Simulation summary

bare w-ZnO(10-10), surface Zn atom (bonded to 3 O, and to 2 O of the adsorbate; level with the adsorbate-free surface's top heavy atom) beside reacted acetylacetone (enol) (split into C5H7O2 (on Zn) and H (on O)), adsorbed at a surface density of 0.75 × 10¹⁴ per cm²
functional: HSE06 ΔSCF on r2SCAN+rVV10 geometries
remark: other products may be lower
core-level Zn 2p3/2 binding-energy shift (relative to the substrate's own line): 0.38 eV